Calculated properties

| crystal | symmetry | functional | calculated direct bandgap E_g,dir (G0W0 with SOC) [eV] | lowest direct bandgap relative to the fundamental bandgap (one-shot GW with spin-orbit interaction) [eV] |
|---|---|---|---|---|
| sodium thallium fluoride (Na3TlF6) | P21/c, no. 14 | G0W0@r2SCAN (with r2SCAN's spin-orbit coupling added) | 7.59 | 0.00 |
| CdZn4Se4S | Imm2, no. 44 | G0W0@r2SCAN (with r2SCAN's spin-orbit coupling added) | 2.53 | 0.00 |
| calcium tantalum oxide (Ca2Ta2O7) | P21, no. 4 | G0W0@r2SCAN (with r2SCAN's spin-orbit coupling added) | 5.66 | 0.03 |
| CdSbP | C2 | G0W0@r2SCAN (with r2SCAN's spin-orbit coupling added) | 1.14 | 0.43 |
| layered perovskite Sr2Nb2O7 | Cmc21, no. 36 | G0W0@r2SCAN (with r2SCAN's spin-orbit coupling added) | 4.79 | 0.22 |
| indium gallium aluminum oxide (InGa2AlO6) | C2/c, no. 15 | G0W0@r2SCAN (with r2SCAN's spin-orbit coupling added) | 4.66 | 0.05 |
| yttrium aluminum oxide (YAlO3) | Pnma, no. 62 | G0W0@r2SCAN (with r2SCAN's spin-orbit coupling added) | 8.35 | 0.00 |
| Te17Se12 | P1 | G0W0@r2SCAN (with r2SCAN's spin-orbit coupling added) | 1.01 | 0.06 |
| HgCdSeS | Cc, no. 9 | G0W0@r2SCAN (with r2SCAN's spin-orbit coupling added) | 0.82 | 0.00 |
| magnesium beryllium telluride (MgBe2Te3) | Cc, no. 9 | G0W0@r2SCAN (with r2SCAN's spin-orbit coupling added) | 3.65 | 0.55 |
| HgGeS | P21/m, no. 11 | G0W0@r2SCAN (with r2SCAN's spin-orbit coupling added) | 1.69 | 0.93 |
| ZrGe2O6 | P-31m, no. 162 | G0W0@r2SCAN (with r2SCAN's spin-orbit coupling added) | 6.11 | 0.23 |
| mercury zinc telluride (HgZn2Te3) | Cc, no. 9 | G0W0@r2SCAN (with r2SCAN's spin-orbit coupling added) | 1.30 | 0.00 |
| TlGaTe2 | I4/mcm | G0W0@r2SCAN (with r2SCAN's spin-orbit coupling added) | 1.17 | 0.00 |
| TlSeS | C2 | G0W0@r2SCAN (with r2SCAN's spin-orbit coupling added) | 1.79 | 0.27 |
| Zn2Si2As3P | C2, no. 5 | G0W0@r2SCAN (with r2SCAN's spin-orbit coupling added) | 1.90 | 0.00 |
| CsSnSeS2 | P-1 | G0W0@r2SCAN (with r2SCAN's spin-orbit coupling added) | 3.13 | 0.23 |
| barium cadmium arsenide (Ba2CdAs2) | Cmc21, no. 36 | G0W0@r2SCAN (with r2SCAN's spin-orbit coupling added) | 1.13 | 0.00 |
| strontium hafnium oxide (Sr6HfO8) | Fm-3m, no. 225 | G0W0@r2SCAN (with r2SCAN's spin-orbit coupling added) | 5.83 | 0.00 |
| ScSeS | Pnma, no. 62 | G0W0@r2SCAN (with r2SCAN's spin-orbit coupling added) | 2.33 | 0.13 |